{"formula": "aminated monoclinic HfO2(001) with 3.8 × 10¹⁴ cm⁻² bridging NH2 and 3.8 × 10¹⁴ cm⁻² bridging OH", "case": "O atom (bonded to Ru, and to Hf of the surface) of intact adsorbed RuO4, at a coverage of 0.95/nm²", "xc": "r2SCAN ΔSCF on r2SCAN+rVV10 geometries", "remark": "not checked against measurements; the surface is metastable, as it has a lower form", "ΔBE_initial(O 1s) vs. O bonded to Ru in RuO4(g) [eV]": -0.36}
{"formula": "bare hexagonal La2O3(0001)", "case": "surface O atom (bonded to N of the adsorbate; 2.7 Å above the adsorbate-free surface's top heavy atom) beside reacted NF3 (split into NO (with O from the slab, on La and O) and 3 × F (on La)), coverage 0.83 per nm²", "xc": "r2SCAN ΔSCF on r2SCAN+rVV10 geometries", "remark": "its lab check passed, but had no case like this; the substrate's O line converged slowly; other products may be lower", "initial-state contribution to the O 1s core-level shift relative to the substrate peak [eV]": 3.50}
{"formula": "Si0.5Ge0.5(100)(2×1) surface with one chlorine atom bonded to each end of every dimer", "case": "O atom (in O3Ru; bonded to Ru) of reacted RuO4 (split into O2Ru (on Ge and Si), O (on Ge and Si) and O (on Si)), at a coverage of 0.82/nm²", "xc": "r2SCAN ΔSCF on r2SCAN+rVV10 geometries", "remark": "not checked against measurements; one random arrangement of the alloy; other products may be lower", "ΔBE_initial(O 1s) vs. O bonded to Ru in RuO4(g) [eV]": -0.40}
{"formula": "bare wurtzite ZnO(10-10)", "case": "O atom (bonded to Mo, and to Zn of the surface) of intact adsorbed MoO2Cl2, coverage 0.75 per nm²", "xc": "r2SCAN ΔSCF on r2SCAN+rVV10 geometries", "remark": "not checked against measurements; partly dissociated, with a bond stretched by over 18%; at best metastable, as a reacted form is lower", "ΔBE_initial(O 1s) vs. O bonded to Mo in MoO2Cl2(g) [eV]": -0.49}
{"formula": "ZrO2(-111) (monoclinic, hydroxylated, bridging OH at 4.5 nm⁻²)", "case": "O atom (bonded to C; accepting an H bond from O; one of 5 alike) of intact adsorbed dicobalt hexacarbonyl tert-butylacetylene, at a coverage of 0.75/nm²", "xc": "r2SCAN ΔSCF on r2SCAN+rVV10 geometries", "remark": "its lab check passed, but had no case like this; at best metastable, as a reacted form is lower", "initial-state contribution to the O 1s core-level shift relative to the substrate peak [eV]": 3.32}
{"formula": "a-Al2O3/β-Ga2O3(-201)", "case": "O atom (bonded to 3 Al at 1.77 to 1.82 Å; 2.3 Å from the defect's centre; 2.8 Å into the amorphous Al2O3 from the interface) at an O vacancy (charge +1; spin moment 1 μB; 4.4 Å into the amorphous Al2O3 from the interface) in a stack", "xc": "PBEsol ΔSCF on HSE06 geometries", "remark": "atoms' shifts narrowly missed their lab check; one small model of the interface; the glass has partly ordered; includes this model's interface dipole", "initial-state part of the O 1s shift (relative to the mean line inside the β-Ga2O3 without the defect) [eV]": 0.45, "final-state (screening) part of the O 1s shift (relative to the mean line inside the β-Ga2O3 without the defect) [eV]": 0.76}